r2SCAN predicts that Ge4TeSeS4 (P1, triclinic) has a calculated band-gap energy of 1.94 eV. mTASK predicts that Ti3Mo2Si2C7 (R3m, rhombohedral) has a calculated band-gap energy of 0.00 eV. AM05 predicts that MgAl2O4 spinel (+1.6% uniaxial strain parallel to [110]) has a calculated band-gap energy of 5.22 eV. HSE06 gives Ca6Al2N (C2/m, monoclinic) a calculated band-gap energy of 0.00 eV.